{"compound": "Co2Ni3Si10", "space_group": "I4/mmm", "system": "Sb_Si defect (site 3 of 3), x_Sb = 5%", "method": "rVV10", "density of electronic states g(E) within roughly 0.4 eV on either side of the Fermi level [states/eV per atom]": 0.215}
{"compound": "TaIrCo4", "space_group": "F-43m", "method": "HSE", "remark": "doubtful: the cells may be in different spin or electronic states, so their differences needn't come from the stated change", "density of electronic states g(E) within roughly 0.4 eV on either side of the Fermi level [states/eV per atom]": 0.412, "spin polarization near EF [%]": -73.28}